Computed values

Within r2SCAN, tetragonal BiSn4PTe4 (space group I4/m) is found to have a shear modulus of 28 GPa and a Young's modulus of 70 GPa.

Within Meep, on r2SCAN with the gap of HSE06, orthorhombic ordered BaSrAlTa0.5Nb0.5O6 (space group Pmmm) is found to have a wire-grid extinction ratio at 193 nm of 40.1 dB and a wire-grid transmittance at 193 nm of 27 %.

rhombohedral Cs4BeBi2 (space group R-3m) was studied in r2SCAN+rVV10, where its volume equals 51 Å³ per atom.

tetragonal CdIn2Sn (space group P4/mmm) was studied in r2SCAN, where its root-mean-square Fermi velocity equals 13.74 10⁵ m/s, its plasma frequency along a equals 9.21 eV, its plasma frequency along b equals 9.21 eV and its plasma frequency along c equals 9.51 eV.

Within r2SCAN, orthorhombic KNaLiP7 (space group P2_12_12_1) is found to have an energy of formation of -0.4 eV per atom.

Within r2SCAN, the (11-20) surface plane of rhombohedral CdZn3B6O13 (space group R3m) (remark: may be polar) is found to have a surface energy of 1.5 J/m².

Within r2SCAN+U, CuPt3O6 (space group Cmmm) is found to have a calculated band gap of 0.0 eV.

Within r2SCAN, orthorhombic NbV2Si (space group Ama2) is found to have a density of 6.55 g/cm³, a cohesive energy of 5.53 eV/atom and a states at Fermi level of 0.937 per eV per atom.